DFT results

Task: estimate the PET-OMat-S (machine-learned potential) result for MnPt2Ni3 (Pmmm).
Answer: lowest optical phonon at the zone centre (negative if imaginary) 62.59 cm⁻¹

Q: What does PBEsol give for BaScTe2F (P4/mmm)?
A: The lowest optical phonon at the zone centre (negative if imaginary) is 44.02 cm⁻¹.

Q: What does SevenNet-0+D3(BJ) (machine-learned potential) give for Ba₅BiO₂P (No. 8)?
A: The lowest optical phonon at the zone centre (negative if imaginary) is 43.81 cm⁻¹.

Task: estimate the SevenNet-l3i5 (machine-learned potential) result for Sr6ZnAl (Cmmm).
Answer: lowest optical phonon at the zone centre (negative if imaginary) 42.38 cm⁻¹

Q: What does PBEsol give for GaAlP₂ (gallium aluminum phosphide) (No. 156)?
A: The lowest optical phonon at the zone centre (negative if imaginary) is 65.65 cm⁻¹, the mean electronic relative permittivity is 9.408 and the long-wavelength refractive index (mean over directions) is 3.067.

Q: What does PBEsol give for intermetallic BaBi (No. 187)?
A: The lowest optical phonon at the zone centre (negative if imaginary) is 56.69 cm⁻¹.

Q: What does PET-OMat-S (machine-learned potential) give for NiAl2 (Fm-3m)?
A: The lowest optical phonon at the zone centre (negative if imaginary) is 270.5 cm⁻¹.

Task: estimate the MACE-MPA-0 (machine-learned potential) result for intermetallic Mn₅Co (No. 189).
Answer: lowest optical phonon at the zone centre (negative if imaginary) 107.1 cm⁻¹

Q: What does r2SCAN+D3(BJ) give for C4H10Se (P21) (at 1 GPa)?
A: The lowest optical phonon at the zone centre (negative if imaginary) is 38.92 cm⁻¹.

Q: What does MACE-MPA-0 (machine-learned potential) give for In₄CuO₇ (indium copper oxide) (No. 12)?
A: The lowest optical phonon at the zone centre (negative if imaginary) is -155.5 cm⁻¹.

Task: estimate the HSE06 result for ZrPt2 (Immm).
Answer: lowest optical phonon at the zone centre (negative if imaginary) 86.54 cm⁻¹

Q: What does PET-OMAD-S (machine-learned potential) give for Mg₄Sn₃S₇ (magnesium tin sulfide) (No. 44)?
A: The lowest optical phonon at the zone centre (negative if imaginary) is 44.10 cm⁻¹.

Q: What does PBEsol give for intermetallic Sn₃CuNi₂ (No. 167)?
A: The lowest optical phonon at the zone centre (negative if imaginary) is 81.17 cm⁻¹.

Q: What does PET-OMat-S (machine-learned potential) give for intermetallic AlTaNb₂W₄ (No. 12)?
A: The lowest optical phonon at the zone centre (negative if imaginary) is 106.9 cm⁻¹.

Q: What does PBEsol give for Ta4CoW5 (P4/mmm)?
A: The lowest optical phonon at the zone centre (negative if imaginary) is 44.42 cm⁻¹.

Q: What does rVV10 give for CCl₃F₃Si (No. 12) (under 1 GPa)?
A: The lowest optical phonon at the zone centre (negative if imaginary) is 20.48 cm⁻¹.

Q: What does PET-OMat-S (machine-learned potential) give for AgBrSrTe (No. 129)?
A: The lowest optical phonon at the zone centre (negative if imaginary) is 25.05 cm⁻¹.

Task: estimate the PBEsol result for V2CO (P63/mmc).
Answer: lowest optical phonon at the zone centre (negative if imaginary) 80.17 cm⁻¹

Q: What does PET-OMat-S (machine-learned potential) give for intermetallic CrMn₂Pt (No. 225)?
A: The lowest optical phonon at the zone centre (negative if imaginary) is 152.6 cm⁻¹.

Q: What does MACE-MPA-0+D3(BJ) (machine-learned potential) give for Na2US3 (C2/m)?
A: The lowest optical phonon at the zone centre (negative if imaginary) is 72.62 cm⁻¹.

Q: What does MACE-MPA-0 (machine-learned potential) give for RuP4 (C2221)?
A: The lowest optical phonon at the zone centre (negative if imaginary) is 126.1 cm⁻¹.

Q: What does SevenNet-l3i5 (machine-learned potential) give for Hg₂S₃TeZn₂ (No. 8)?
A: The lowest optical phonon at the zone centre (negative if imaginary) is 27.74 cm⁻¹.

Q: What does PET-OMat-S (machine-learned potential) give for intermetallic Hg₂Pt₂Ga (No. 127)?
A: The lowest optical phonon at the zone centre (negative if imaginary) is 16.09 cm⁻¹.

Q: What does PET-OMat-S (machine-learned potential) give for MgLa₂FeO₆ (magnesium lanthanum iron oxide) (No. 12)?
A: The lowest optical phonon at the zone centre (negative if imaginary) is 87.78 cm⁻¹.